Calculations on Mo diffusion along the coincidence interface of Ru(0001) with O-terminated α-quartz SiO2(0001) (domain-matched at 13:4 surface unit cells, 13.9° twist, SiO2 carrying strains of -0.9% and -0.9%) with PBEsol (remark: the same calculation in r2SCAN missed its lab check; an idealized interface) yield an energy of substitutional Mo above the most favourable Mo configuration there of 0.00 eV and an energy of the Mo–vacancy complex on Ru sites above the most stable Mo configuration there of 0.58 eV.